revPBE+D3(BJ) gives the (11$\bar{2}$0) face of hexagonal CdTe (P6$_{3}$mc) (4.6 Å thick layer) an ionization potential of 5.5 eV. When CdTe (F-43m) is measured, the ionisation energy is 5.9 eV (photoemission threshold). LDA gives a sheet of BVCGe (R3m) (4 layers) a calculated band-gap energy of 0.0 eV. PET-OMat-S+D3(BJ) (machine-learned potential) gives a neutral missing P atom in ordered AlP$_{0.25}$As$_{0.5}$Sb$_{0.25}$ (Pmm2) (32-atom supercell, referenced to the pure elements) a formation energy E$_{f}$ of 3.8 eV. PBEsol gives the (010) surface of Si2GeN4 (P21/m) (5.9 Å film) an electron affinity of 4.6 eV. PBEsol gives Co$_{2}$NiSi$_{6}$ (I4/mmm) a DOS within ~0.4 eV of E$_{F}$ of 0.253 states/eV per atom. PBEsol predicts that a sheet of Hf$_{3}$TeSe$_{2}$S$_{3}$ has an electron affinity of 5.1 eV. LDA gives a neutral Li interstitial in TiSiO4 (I-4) (24-atom cell, from the pure elements) (remark: doubtful: it includes the strain energy of another functional's geometry) a formation energy E$_{f}$ of -0.1 eV. PBEsol gives In2Al2P3Sb (Amm2) a cell volume per atom of 25 Å³ per atom. GFN1-xTB (tight binding) gives ordered Al$_{0.25}$In$_{0.5}$Ga$_{0.25}$N (Pm) a cell volume per atom of 15 Å³ per atom. PBEsol gives the (11$\bar{2}$0) face of alpha-Ta$_{2}$C (4.6 Å thick layer) a specific surface energy of 3.7 J m-2. PBE0+D3(BJ) gives the (110) surface of Sc3In2N5 (C2/m) (9.1 Å film) an ionization potential of 4.9 eV. PBEsol gives the (11$\bar{2}$0) face of NiAs-type PtBi (P6$_{3}$/mmc) (4.4 Å thick layer) a mean NN distance of 2.701 angstrom, a slab thickness between the outermost nuclei of 2.717 angstrom and a min. internuclear distance of 2.701 angstrom.